YZrAs (P4/nmm), P substituting for As, 1 in 8 | SG4 | ΔE_sub -0.17 eV
FeCoSi (Pnma) | vdW-DF2 | net spin moment 0.20 μB per atom
MgCdSTe (I2_12_12_1), As replacing S (As_{S}), site fraction 1/8 | PBEsol+D3(BJ) (remark: doubtful: it includes the strain energy of another functional's geometry) | ΔE_sub 2.85 eV
ZnMoF6 (R-3) | HSE | theoretical band-gap energy 2.28 eV
Hf2Ge3SiN8 (Cm) | r²SCAN | lattice parameter a 10.28 Å | b 5.955 Å | unit cell dimension c 6.034 Å
HfNiGe2 (P4/nmm), neutral Hf on the Ni site (Hf_{Ni}), 32-atom simulation cell | r²SCAN | DOS within ~0.4 eV of E_F 0.494 states/eV per atom
Fe2ZnAl(100) surface (I-4m2), film 3.6 angstroms in thickness | PBEsol+SOC | workfunction 4.12 eV
florenskyite (TiFeP) | PET-OMat-S (machine-learned potential) | V/N 12.3 Å3/atom
La2ZrScBiSb (Imm2) | SG4 | DOS within ~0.4 eV of E_F 1.342 states/eV per atom | energy of mixing ΔE_mix (reference states: La2Sc2BiSb and La2Zr2BiSb, both in space group I4mm) 28.62 meV/atom
BPSe4 (I-4) | r²SCAN | lattice parameter a 5.706 Å | unit cell dimension c 8.537 Å | theoretical density 4.274 g/cm^3 | ⟨d_NN⟩ 2.093 Å | minimum interatomic distance 2.064 Å
Rh5NiAl6 (Immm) | r²SCAN | theoretical band-gap energy 0.00 eV
Nb3Ru4In (R-3m), Cu replacing Ru (Cu_{Ru}) (next to 1 In, 7 Nb and 6 Ru), site fraction 1/16 | HSE12s | DOS within ~0.4 eV of E_F 0.377 states/eV per atom
HfTi5Co4Li6 (Amm2) | MACE-MPA-0 (machine-learned potential) | V/N 15.2 Å3/atom
Sc3NiZn2(010) surface (Cmmm), film 20.6 angstroms in thickness | MACE-MPA-0 (machine-learned potential) | E_surf 1.22 J/m²
Cu6Zn5Ge (P2/m), neutral N interstitial (N_{i}), relative to the pure elements, supercell of 24 atoms | GGA-PBEsol | ΔE_f 2.06 eV
Y3AlN (Pm-3m), Sn replacing Al (Sn_{Al}), site fraction 1/8 | r²SCAN | DOS within ~0.4 eV of E_F 0.412 states/eV per atom
Hf2Sn2Ge4SO15 (Cm), far pair | GGA-PBEsol | binding energy E_b of the defect pair (negative for attraction) -0.549 eV
SnAs, (110) slab, approximately 12 Å thick, with Ge on the outermost Sn sites | r²SCAN (remark: doubtful) | DOS within ~0.2 eV of E_F 0.349 states/eV per atom
Hf5TaC2 (P3m1), N replacing C (N_{C}) (next to 3 Hf and 3 Ta), N doping level: 25% | r²SCAN | lattice parameter a 3.201 Å | unit cell dimension c 15.54 Å | mean dopant–neighbour distance over the 6 closest atoms 2.235 Å | lattice volume change on a per-atom basis -0.486 %
Ca4PtAu (P4/mmm), (101) surface, 4.0 Å film | GGA-PBEsol | E_surf 0.56 J/m²
InB4P5 (Imm2), Si substituting for In, 1 in 5 | GGA-PBEsol (remark: doubtful: it relaxed to a cell whose proportions differ from the given one's by over 8%) | ΔE_sub -0.57 eV
Ru3PtNi2(100) surface (Pmma), film 5.6 angstroms in thickness | GGA-PBEsol | DOS within ~0.2 eV of E_F 1.598 states/eV per atom
In6GaP3As4 (R3m), Si replacing As (Si_{As}) (site 4 of 4), site fraction 1/16 | HSE (remark: doubtful: it includes the strain energy of another functional's geometry) | ΔE_sub 1.93 eV
Sb5Se8(001) surface (F-43m), film 5.8 angstroms in thickness | r²SCAN | workfunction 4.77 eV
D022 TaAl3 (I4/mmm), Au substituting for Al (site 1 of 2), 1 in 27 | r2SCAN+SOC | ΔE_sub 0.63 eV
CaGa2SiN4 (I-42m), (100) surface, 9.8 Å film | HSE | theoretical minimum direct energy gap 1.530 eV
SiSTe (P2_1/c) | HSE06+D3 | mean layer spacing 6.978 Å
SrRu2BGe2 (P4/mmm), Ba substituting for Sr, 1 in 4 | MS-PBEl | DOS within ~0.4 eV of E_F 0.389 states/eV per atom
ZrSnSe4 (Pmn2_1), nanosheet, layer number N = 1 | rVV10 | cleavage energy E_cl 0.37 J/m²
Sc2Co2Si (Immm) | TM | DOS within ~0.2 eV of E_F 0.892 states/eV per atom
Li2Ba2SbBi (P-6m2), Se replacing Bi (Se_{Bi}), site fraction 1/4 | HSE | theoretical largest gap near E_F 1.237 eV | theoretical HOMO-LUMO gap 0.000 eV
CaCuSn (P4/nmm), (100) surface, 8.9 Å film | r2SCAN+D3(BJ)-ATM | E_surf 1.02 J/m²